| Formula | Space group | System | Functional | Remark | Strain normal to the (001) plane [%] |
|---|---|---|---|---|---|
| HfZr2Cu | No. 123 | under biaxial strain of -0.8% in the (001) plane | DFT-r2SCAN | - | 0.885 |
| scheelite-type ScVO4 | - | under biaxial strain of -1.5% in the (001) plane | DFT-r2SCAN | - | 1.489 |
| KCoO2 | No. 129 | under biaxial strain of +1% in the (001) plane | DFT-HSE06 | not the ground state | -0.836 |
| Bi3S3O2 | No. 139 | under biaxial strain of +1.6% in the (001) plane | r²SCAN+D3(BJ) | - | -1.159 |
| infinite-layer SrCuO2 | - | under biaxial strain of +0.8% in the (001) plane | DFT-r2SCAN | - | -0.418 |
| SrMg2Bi2 | No. 139 | under biaxial strain of -1% in the (001) plane | DFT-HSE06 | - | 0.467 |
| CuInSiS4 | No. 82 | under biaxial strain of +1% in the (001) plane | DFT-r2SCAN | - | -1.247 |
| Al3As2Sb | No. 119 | under biaxial strain of -4.5% in the (001) plane | DFT-r2SCAN | - | 4.153 |